Calculated properties

r2SCAN-D4/SMD//B3LYP-D4 predicts that the aqueous oxidation of the Ge-Si bond of GeH2(SiH3)-SiH3 (a cluster model of SiGe) by HO2⁻ (1 further explicit water, etchant at 1 mol/L, multistep oxidation) (remark: this method missed its lab check; with so few waters the separated reactants lie too high, so the etchant seems too reactive; ωB97M-V's barriers for Ge and SiGe are far above those from measured etch rates) has a ΔG‡ at 25 °C (maximum rise in G from the reactants or any prior minimum) of 28.6 kJ/mol and a log10 of the Eyring rate constant per bond (s⁻¹) at 25 °C and 1 M etchant of 7.8.